DFT results

* β-LiAsSe$_2$: derived from diffusion Monte Carlo on cohesion (with LDA's fixed nodes) and from the RPA on formation and cohesion (on r2SCAN's orbitals) RPA underestimation of the cohesive energy 0.09 eV/atom
* antifluorite lithium sulfide in Fm$\bar{3}$m, #225: derived from diffusion Monte Carlo on cohesion (with LDA's fixed nodes) and from the RPA on formation and cohesion (on r2SCAN's orbitals) RPA underestimation of the cohesive energy 0.17 eV/atom
* Mg$_2$TeO$_5$ in C2/c, #15: derived from diffusion Monte Carlo on cohesion (with LDA's fixed nodes) and from the RPA on formation and cohesion (on r2SCAN's orbitals) RPA underestimation of the cohesive energy 0.05 eV/atom
* wurtzite-derived Mg$_2$PN$_3$: derived from diffusion Monte Carlo on cohesion (with LDA's fixed nodes) and from the RPA on formation and cohesion (on r2SCAN's orbitals) RPA underestimation of the cohesive energy 0.14 eV/atom